Task: estimate the PET-OMat-S (machine-learned potential) result for monoclinic K$_2$CaTiS$_4$ in P2/m (remark: without LO-TO splitting).
Answer: highest optical phonon frequency at Γ 300 1/cm

Q: What does PBEsol give for MgYCu2Si2 in P-3m1?
A: The B$_0$ is 102 GPa.

Task: estimate the HSE06 result for trigonal HfTi$_2$C$_3$ in P-3m1 (at 10 GPa).
Answer: cell volume per atom 12 Å3/atom

Q: What does PBEsol+D3 give for Li2PbSSe2 in Cmc21?
A: The computed lowest direct band-gap energy E$_{dir}$ is 1.005 eV.